Within transition-state theory on r2SCAN+rVV10, the reaction O-H* + Si3H8 → O-SiH(SiH3)2* + H2 on amorphous Al2O3 surface with an OH density of 7.2 nm⁻² (at a gas pressure of 10 Pa, in a 1.11 nm² simulation cell) (remark: this method missed its lab check on sticking probabilities; a higher saddle may lie on the way; includes a surface proton's move; one patch of a glass that a learned potential made; other bonds change too; the slab has a lower form) is found to have a Arrhenius activation energy of the reaction from the adsorbed state (250 °C) of 0.81 eV, a log10 of the prefactor of the reaction from the adsorbed state in s⁻¹ (250 °C) of 11.4 and a log10 of the rate constant of the reaction from the adsorbed state in s⁻¹ (250 °C) of 3.6.
Within r2SCAN meta-GGA, interstitial F in amorphous InGaZnO4 (cooled at 3 K/ps) (charge -1, as a fluoride ion, with F bonded to Zn at 1.97 Å, Zn at 2.06 Å) (remark: a learned potential made the glass) is found to have a highest harmonic wavenumber of the defect's atoms, with the host held of 353 cm-1 and a Bader charge of that F of -0.80 e.
Within r2SCAN+rVV10, the reaction [C5H7O2]* + HfCp2Cl2 → Cl* + [C5H7O2]Hf(C5H5)2Cl* (HfCp2Cl2 = dichlorobis(cyclopentadienyl)hafnium) at a full inhibitor layer of acetylacetone (enol) (bound by Hacac + OH* → C5H7O2* + H2O; 3.3 per nm²), less one molecule per cell, on amorphous HfO2 surface with an OH density of 6.7 nm⁻² (cell footprint 1.19 nm²) (remark: one patch of a glass that a learned potential made) is found to have a Bader charge of the reacting O atom at the transition state of -1.23 e and a Bader charge of the reacting Cl atom at the transition state of -0.68 e.
A free-standing wire, 0.95 nm across and running along [010], of TiSi2 (Fddd) (a < b < c setting, 42 atoms per wire unit cell, composition Ti14Si28, T = 300 K, transport along the wire axis) was studied in r2SCAN meta-GGA (remark: not checked against measurements; partly reconstructed from the ideal cut), where its ballistic conductance equals 3.33 G₀, its ballistic conductance per cross-sectional area equals 0.362 ×10¹⁵ S/m², its ratio to the bulk's ballistic conductance per area equals 0.609 and its ratio to the bulk's conductivity (at the same constant relaxation time) equals 0.219.
Ag on Ga's site in zinc-blende GaAs (F-43m) (charge -2, no free-carrier scattering, 1e20 defects/cm³) was studied in PBEsol (partly with r2SCAN force constants) + T-matrix and Boltzmann transport (remark: the same calculation in r2SCAN missed its lab check on dopants that give free carriers; the defect's scattering is probably a little low), where its lattice thermal conductivity at 300 K (with only the defect's force-constant change) equals 23.2 W/(m K).
the CO(a) → C(a) + O(a) step on a TaSi2(10-12) slab with Si termination was studied in optB88-vdW//rev-vdW-DF2 (remark: the same calculation in rev-vdW-DF2 missed its lab check), where its activation barrier from the adsorbed reactant equals 1.01 eV and its energy of the transition state relative to the gas-phase reactant equals -0.37 eV.
Within r2SCAN on r2SCAN+rVV10 geometries, a C atom (in C5HF6O2, which has no bond to the surface; bonded to O and 2 C; one of 2 alike) of reacted hexafluoroacetylacetone (enol) (split into C5HF6O2 (with no bond to the surface) and H (on N)) on β-Si3N4(0001) termination carrying 6.0 NH2 + 6.0 NH per nm² (surface coverage 0.67 nm⁻²) (remark: other products may be lower) is found to have a Bader charge of C (ground state) of 0.91 e.
Within r2SCAN+rVV10, parallel-stacked bilayer WSe2 along the AbA BcB → AbA CaC sliding path (biaxially strained by -4%, stacking written from the bottom layer up, anion sites capitalized) (remark: not checked against measurements) is found to have a lattice constant (fixed at the lone layer's with this strain) of 3.171 Å, a change in the electrostatic potential step (vacuum above minus below) of 68.2 mV, a switchable 2D polarization (half the magnitude of the change in the vertical dipole per area) of 0.302 pC/m, an interlayer binding energy of 22.42 meV/Å², a sliding barrier of 11.86 meV per unit cell and a sliding barrier per area of 1.362 meV/Å².